crystal; symmetry; case; theory; remark; result
cubic SnCoRu2; Fm-3m; molybdenum substituting for ruthenium (MoRu), 1 of 16 replaced; GGA-PBE; doubtful; "density of states within about 0.4 eV of the Fermi level 1.365 states/eV per atom; spin polarisation near the Fermi level -27.66 %; net spin moment of the cell 20.89 μB; largest spin moment on one atom 1.872 μB"
monoclinic Al2Ga2Se3S3; Cm; -; GGA-PBEsol; -; volume 20.4 Å³/atom
GaAl2BAs4; Pm; neutral As vacancy (site 2 of 4), 32-atom cell, from the pure elements; PBE+D3; doubtful: it includes the strain energy of another functional's geometry; formation energy 3.27 eV
orthorhombic GaSr3P3; Cmce; neutral strontium vacancy defect (VSr) (7-fold site), 28-atom simulation cell; r²SCAN; doubtful: the moment doesn't fit the electron count, so bands are partly filled on this k-mesh; "calculated widest gap near the Fermi level 1.139 eV; calculated gap between filled and empty levels 0.000 eV"
monoclinic Al2Ga2GeO8; C2/m; (001)-oriented surface, 15.2-Å-thick slab; MS2; -; ionization potential 6.93 eV
hexagonal MoTaSe4; P-6m2; -; optB86b-vdW; -; density of states within about 0.4 eV of the Fermi level 0.369 states/eV per atom
Au; -; (111) surface slab, thickness ≈ 12 Å; LDA; -; density of states within about 0.2 eV of the Fermi level 0.304 states/eV per atom
MoW; -; (010) surface slab, ~9 Å slab cut parallel to {110} of the cubic parent structure, with Nb occupying the outermost Mo sites; GGA-PBEsol; -; work function 4.74 eV